GGA-PBEsol run on cubic Ba2BiTaO6 (space group Fm-3m) finished: volume = 16 Å³ per atom
PBE+D3(BJ) run on trigonal ordered Hf0.75Zr0.25S0.75Se1.25 (space group P3m1) finished: lattice constant a = 3.677 Å, lattice constant c = 23.79 Å, density = 6.661 g/cm³, mean distance to the nearest neighbour = 2.606 Å, shortest distance from Se to its first shell of neighbours = 2.673 Å, longest distance from Se to its first shell of neighbours = 2.674 Å